{"formula": "Fe3Co", "sg": "P4/mmm", "xc": "r2SCAN+DMFT at 600 K with a fixed double counting, paramagnetic, with an assumed rate for phonons", "ρ_DMFT(600 K) [uOhm cm]": 69, "DMFT Seebeck coefficient at 600 K [uV/K]": -0.5}
{"formula": "MnFeGa", "sg": "P6_3/mmc", "case": "double counting: fixed, bands: r2scan, kelvin: 600", "xc": "r2SCAN+DMFT at 600 K with a fixed double counting, paramagnetic, with an assumed rate for phonons", "ρ_DMFT(600 K) [uOhm cm]": 144, "DMFT Seebeck coefficient at 600 K [uV/K]": -7.4}
{"formula": "Ti2Co3Sn2", "sg": "R3m", "xc": "r2SCAN+DMFT at 600 K with a fixed double counting, paramagnetic, with an assumed rate for phonons", "ρ_DMFT(600 K) [uOhm cm]": 431}
{"formula": "Mn2Ni5Ge", "sg": "Pbam", "xc": "r2SCAN+DMFT at 600 K with a fixed double counting, paramagnetic, with an assumed rate for phonons", "ρ_DMFT(600 K) [uOhm cm]": 136, "DMFT Seebeck coefficient at 600 K [uV/K]": 1}
{"formula": "Fe2Ni5Ga", "sg": "Fmmm", "xc": "r2SCAN+DMFT at 600 K with a fixed double counting, paramagnetic, with an assumed rate for phonons", "ρ_DMFT(600 K) [uOhm cm]": 101, "Seebeck coefficient S of the paramagnetic phase at T = 600 K from DMFT [uV/K]": 4}
{"formula": "Nd4Mg3Co2", "sg": "P2/m", "xc": "r2SCAN+DMFT at 600 K with a fixed double counting, paramagnetic, with an assumed rate for phonons", "remark": "with mostly assumed scattering", "ρ_DMFT(600 K) [uOhm cm]": 88, "DMFT Seebeck coefficient at 600 K [uV/K]": -6.9}
{"formula": "PdCrO2", "sg": "R-3m", "xc": "r2SCAN+DMFT at 600 K, paramagnetic, with an assumed rate for phonons", "remark": "with mostly assumed scattering", "ρ_DMFT(600 K) [uOhm cm]": 68, "DMFT Seebeck coefficient at 600 K [uV/K]": 18.1}
{"formula": "Co2CrGa", "sg": "Fm-3m", "xc": "r2SCAN+DMFT at 600 K with a fixed double counting, paramagnetic, with an assumed rate for phonons", "ρ_DMFT(600 K) [uOhm cm]": 129}
{"formula": "Fe5Pd", "sg": "Cmmm", "xc": "r2SCAN+DMFT at 600 K with a fixed double counting, paramagnetic, with an assumed rate for phonons", "ρ_DMFT(600 K) [uOhm cm]": 82, "DMFT Seebeck coefficient at 600 K [uV/K]": -2}
{"formula": "full-Heusler Co2FeAl", "xc": "r2SCAN+DMFT at 600 K with a fixed double counting, paramagnetic, with an assumed rate for phonons", "ρ_DMFT(600 K) [uOhm cm]": 209, "Seebeck coefficient S of the paramagnetic phase at T = 600 K from DMFT [uV/K]": -24}
{"formula": "W3Mn2", "sg": "P4/mmm", "case": "double counting: fixed, bands: r2scan, kelvin: 600", "xc": "r2SCAN+DMFT at 600 K with a fixed double counting, paramagnetic, with an assumed rate for phonons", "remark": "with mostly assumed scattering", "ρ_DMFT(600 K) [uOhm cm]": 32.5, "Seebeck coefficient S of the paramagnetic phase at T = 600 K from DMFT [uV/K]": 14}
{"formula": "Fe5B3", "sg": "I4/mcm", "xc": "r2SCAN+DMFT at 600 K with a fixed double counting, paramagnetic, with an assumed rate for phonons", "ρ_DMFT(600 K) [uOhm cm]": 86}